compound, system, method, remark, formation energy relative to 0.875 perovskite BaTiO3 + 0.125 perovskite BaSnO3 [meV per formula unit]
Sn-doped BaTiO3 perovskite (1 Sn replacing Ti per 8 f.u.), relaxed to zero stress, DFT (PBEsol), not checked against measurements, -6.6